When Ce2FeGe4 [Amm2] is calculated with r2SCAN meta-GGA, the DOS within ~0.2 eV of EF is 1.044 states/eV per atom, the spin polarization near the Fermi level is 22.62 % and the largest local spin magnetic moment μ_spin is 1.804 μB.